DFT results

| Crystal | System | Method | Remark | Work of cleaving inside the WSi2, leaving its interfacial layer attached [J/m²] |
|---|---|---|---|---|
| coincidence interface of tetragonal WSi2(110) with Ta-terminated WC-type TaN(0001) | matched at 4:9 surface cells, rotated by 0.2°, TaN strained by 3.1% and 2.3% | DFT (PBEsol) | not checked against measurements; an idealized interface | 4.38 |